Simulation summary

La3CuSnSe7 (P63, hexagonal), +2.4% biaxial strain in the (0001) plane / PBEsol / cell volume per atom 26.1 A^3/atom
Ag2ScGaSSe3 (P1, triclinic) / HISS / bulk elastic modulus 56 GPa